DFT results

Cs3O (space group P63/mcm) was studied in DFT (r2SCAN), where its principal EFG component V_zz at O equals -1.52 10²¹ V/m², its η_Q(O) equals 0.00 and its C_Q(¹⁷O) equals 0.94 MHz.